At the HSE06@PBE level, a (11-20)-cut slab of SrRbCO<sub>3</sub>F (about 8 Å thick) shows a computed E<sub>g</sub> (direct) of 5.237 eV. According to HSE06, ZnHgTe<sub>2</sub> (11-20) [R3m, rhombohedral] (8.9 Å film) has a computed E<sub>g</sub> (direct) of 1.829 eV. According to PBE+D3(BJ), PtSnS<sub>4</sub> [P2/m, monoclinic] has a computed E<sub>g</sub> (direct) of 1.115 eV. At the HSE06@PBE level, the (11-20) surface of Ba2PCl [R-3m] (6.9 Å film) shows a computed E<sub>g</sub> (direct) of 1.268 eV. According to LDA, 2H-SiC (11-20) [P6<sub>3</sub>mc, hexagonal] (7.7 Å film, hydrogen-capped) has a computed E<sub>g</sub> (direct) of 2.895 eV. When bulk SiC (cubic, F-43m) is measured, the smallest direct gap is 6.0 eV (300 K). According to LDA, the (11-20) surface of PbZnSSe [P3m1] (7.9 Å film) (remark: doubtful: the cells may differ in a second way, such as a distortion that only some of them made, so their differences needn't come from the stated change) has a computed E<sub>g</sub> (direct) of 1.493 eV. At the PBEsol level, rock-salt BaSe (001) [Fm-3m, cubic] (9.9 Å film) shows a computed E<sub>g</sub> (direct) of 1.806 eV. Experimentally, bulk BaSe (NaCl structure, Fm-3m) has a smallest direct gap of 3.66 eV (2 K, at X). According to LDA, Zn<sub>3</sub>Cd<sub>2</sub>Se<sub>4</sub>Te (100) [Imm2, orthorhombic] (6.3 Å film) has a computed E<sub>g</sub> (direct) of 1.405 eV.